GaAs, Nb incorporated on the Ga sublattice / DD-RSH-CAM / shortest Nb–As separation, defect charge +1: 2.50 Å / displacement of Nb from the lattice site in charge state +1: 0.13 Å / shortest Nb–As separation, defect charge 0: 2.51 Å / displacement of Nb from the lattice site in charge state 0: 0.09 Å